{"formula": "strontium scandium oxide (Sr2Sc2O5)", "sg": "C2/m, no. 12", "xc": "hybrid DFT (HSE06)", "shortest interatomic contact [Å]": 1.944}
{"formula": "CuI2Br", "sg": "P2_1/m, no. 11", "xc": "DFT (r2SCAN)", "shortest interatomic contact [Å]": 2.459}